Compound & Space group & System & Theory & Remark & Result & experimental value \\
\hline
W$_4$Nb$_3$ & R3m, no. 160 & - & r²SCAN & - & density of electronic states g(E) within roughly 0.2 eV on either side of the Fermi level 0.502 states/eV per atom & - \\
LuBiO$_2$I$_2$ & P4mm, no. 99 & - & HSE06+D3(BJ) & - & calculated energy gap 2.8 eV & - \\
In$_2$Ga$_2$Al$_3$N$_7$ & R3m, no. 160 & - & PET-OMat-S (machine-learned potential) & - & elastic stiffness constant C$_{44}$ 77.47 GPa; Poisson's ratio (Voigt–Reuss–Hill average) 0.257; empirically estimated Vickers hardness 13.73 GPa; speed of sound (longitudinal, polycrystalline) 7.299 km s⁻¹; polycrystalline shear wave velocity 4.172 km s⁻¹; Debye temperature derived from elastic moduli 595.5 K & - \\
Mo$_4$STe$_7$ & P3m1, no. 156 & uniaxial strain ∥ [0001]: -3% & r²SCAN+rVV10 & - & average transverse strain 0.252 % & - \\
AuInPd$_2$ & P4/mmm, no. 123 & - & N12 & without LO-TO splitting & top zone-centre optical mode 170 1/cm & - \\
TiO & P$\bar{6}$m2, no. 187 & - & MACE-MPA-0 (machine-learned potential) & - & formation enthalpy -2.5 eV per atom & TiO (phase not stated): formation enthalpy = -542.7 kJ/mol (298.15 K) \\
Ga2PSb & R3m & +2.4% uniaxial strain along [0001] & LDA & - & density of electronic states g(E) within roughly 0.2 eV on either side of the Fermi level 0.055 states/eV per atom & - \\
CdAl$_4$As$_4$S & R3m, no. 160 & - & PBEsol & - & static dielectric constant ε$_0$ 11 & - \\